Computed values

1. low-density amorphous InGaZnO4 (4.75 g/cm³), O atom (bonded to 3 In and 1 Ga; 3.12 Å from the defect) at an O vacancy (charge 0; the missing O was bonded to 1 In, 1 Ga and 1 Zn; nearest metals In at 1.6 Å, Ga at 1.7 Å, Zn at 1.8 Å, In at 3.7 Å and Zn at 4.0 Å): r²SCAN (remark: not checked against measurements; a learned potential made the glass; with the core hole its sign may differ) initial-state O 1s binding-energy shift (relative to its element's mean in the defect-free film) -0.46 eV, initial-state O 1s binding-energy shift (relative to the same atom without the defect) -0.16 eV